Calculated properties

cubic InAs (F-43m), W<sub>In</sub>, charge state +1, 2 unpaired electrons, free-carrier scattering neglected, defect concentration 1 × 10²⁰ cm⁻³
functional: PBEsol (partly with r²SCAN force constants) + T-matrix and Boltzmann transport
remark: the same calculation in r2SCAN missed its lab check on dopants that give free carriers; leaves out scattering by the defect's spin or reorientation; the host's gap nearly or wholly closes in this functional
average defect scattering rate of 0.5 THz phonons from mass contrast alone: 0.032 ns⁻¹
average defect scattering rate of 1 THz phonons from mass contrast alone: 1.9 ns⁻¹
average defect scattering rate of 1.5 THz phonons from mass contrast alone: 13 ns⁻¹
average defect scattering rate of 2 THz phonons from mass contrast alone: 8.0 ns⁻¹

gaseous ZrCl3(hmds), name: (bis(trimethylsilyl)amido)trichlorozirconium
functional: ωB97M-V without VV10//ωB97X-D3(BJ)
magnitude of the dipole moment: 4.11 D

amorphous InGaZnO_x (In/Ga/Zn molar ratio 2/1/2), Zn atom (bonded to 4 O; 2.87 Å from the defect) at interstitial H (charge -1; as H on metal; nearest metals In at 1.8 Å, In at 2.2 Å, Ga at 2.7 Å, Zn at 2.8 Å and Ga at 2.9 Å)
functional: LAK on r²SCAN geometries
remark: such values missed their lab check; a learned potential made the glass; usually not the lowest form at this charge
⁶⁷Zn quadrupole coupling constant (C_Q): 15.7 MHz

gaseous SeCl(NH2), name: amidochloroselenium
functional: G0W0@ωB97X-D3(BJ)//ωB97X-D3(BJ)
E<sub>B</sub> of occupied level 7 (numbered from the HOMO, degenerate levels grouped): 17.9 eV